{"formula": "AlLaS3", "sg": "#62", "case": "gap: HSE06, wavelength: 589, thickness: 500", "xc": "r2SCAN+rVV10 with independent particles and HSE06's gap, where absorption reaches 1 per μm", "remark": "1.14 eV above the gap", "E(α = 1 μm⁻¹) [eV]": 2.57}
{"formula": "AlIn3O6", "sg": "#148", "case": "gap: HSE06, wavelength: 589, thickness: 500", "xc": "r2SCAN+rVV10 with independent particles and HSE06's gap, where absorption reaches 1 per μm", "remark": "by direct transitions alone, 0.53 eV above the indirect gap", "E(α = 1 μm⁻¹) [eV]": 3.93}
{"formula": "HfS3Sn", "sg": "#62", "case": "gap: HSE06, wavelength: 589, thickness: 500", "xc": "r2SCAN+rVV10 with independent particles and HSE06's gap, where absorption reaches 1 per μm", "remark": "0.49 eV above the gap", "E(α = 1 μm⁻¹) [eV]": 2.16}
{"formula": "lenaite (silver iron sulfide)", "case": "gap: own, wavelength: 589, thickness: 500", "xc": "r2SCAN with independent particles and r2SCAN's gap, where absorption reaches 1 per μm", "remark": "by direct transitions alone, 0.36 eV above the indirect gap", "E(α = 1 μm⁻¹) [eV]": 1.13}
{"formula": "chalcopyrite magnesium silicon arsenide", "case": "gap: HSE06, wavelength: 589, thickness: 500", "xc": "r2SCAN with independent particles and HSE06's gap, where absorption reaches 1 per μm", "remark": "0.77 eV above the gap", "E(α = 1 μm⁻¹) [eV]": 2.58}
{"formula": "Mg4Hg4Si8P15N", "sg": "P1", "case": "gap: own, wavelength: 589, thickness: 500", "xc": "r2SCAN with independent particles and r2SCANh's gap, where absorption reaches 1 per μm", "remark": "by direct transitions alone, 0.35 eV above the indirect gap", "E(α = 1 μm⁻¹) [eV]": 2.34}
{"formula": "Br2FLa2N", "sg": "#72", "case": "gap: G0W0, wavelength: 589, thickness: 500", "xc": "r2SCAN with independent particles and G0W0's gap, where absorption reaches 1 per μm", "remark": "0.83 eV above the gap", "E(α = 1 μm⁻¹) [eV]": 5.53}